First-principles data

adsorbed O atom on C₂H₅-precovered Ru(0001), C₂H₅ precoverage 4.9 × 10¹⁴ cm⁻², surface cell area 1.02 nm² / r2SCAN+rVV10//rev-vdW-DF2 (remark: the same calculation in rev-vdW-DF2 missed its lab check on clean surfaces; the layer has a lower arrangement that the search missed; the search may have missed a lower arrangement of the layer) / ΔE_form (ref. H₂O(g) and H₂(g)) -0.78 eV / weakening of adsorption relative to the clean surface (positive if weaker) -0.06 eV